Calculated properties

BaFe2ZrO6 (space group R3, no. 146) was studied in DFT-LDA, where its magnetic moment equals 0.00 μ_B/atom. A two-dimensional crystal of VSnS4 was studied in DFT (PBE), where its magnetic moment equals 0.12 μ_B/atom. CdMnTe2 (space group Cmmm, no. 65) (+2% (100) biaxial strain) was studied in DFT (PBE), where its magnetic moment equals 0.00 μ_B/atom. MgMn2Se3 (space group Cmcm) was studied in DFT (PBEsol), where its magnetic moment equals 0.00 μ_B/atom. In experiments on unstrained NiCr2O4 (spinel, Fd-3m), the saturation moment per atom is 0.0471 μB. Within DFT (PBEsol), NiCr2O4 (space group Fd-3m) (+4.5% biaxial strain in the (001) plane, other dimensions held) is found to have a magnetic moment of 0.57 μ_B/atom. ordered Co2Si0.75Ge0.25 (space group Pm, no. 6) (spins antiparallel between neighbouring (010) planes) was studied in DFT (PBE), where its magnetic moment equals 0.00 μ_B/atom. Within PBE+U, Ni2P3O10 (space group P21/m, no. 11) is found to have a magnetic moment of 0.00 μ_B/atom. Mn2ReCSn (space group P4/mmm) was studied in DFT (PBE), where its magnetic moment equals 0.52 μ_B/atom. WCo2Al (space group Fm-3m) (spins alternating (111) planes) was studied in DFT-LDA, where its magnetic moment equals 0.00 μ_B/atom. Cu7MnAs4 (space group P-42m) (at 1 GPa) was studied in DFT (PBE), where its magnetic moment equals 0.23 μ_B/atom. CrSeO4 (space group C2/c, no. 15) (keeping the PdSeO4 lattice) was studied in revPBE, where its magnetic moment equals 0.67 μ_B/atom. Within HSE06 hybrid DFT, Mn2PCl (space group P3m1, no. 156) (FM) is found to have a magnetic moment of 1.94 μ_B/atom. Within r2SCAN meta-GGA, TiSiN (space group I41md, no. 109) (+0.8% (001) biaxial strain) is found to have a magnetic moment of 0.30 μ_B/atom. Within HSE03, Rb4MoS4 (space group P-43m) is found to have a magnetic moment of 0.22 μ_B/atom. Mo4CoPtNi2 (space group P4/mmm) was studied in WC, where its magnetic moment equals 0.13 μ_B/atom. Sr3ZrTiRuO9 (space group P3m1, no. 156) (under uniaxial strain of -1.6% in the [0001] direction) was studied in DFT (PBEsol), where its magnetic moment equals 0.13 μ_B/atom.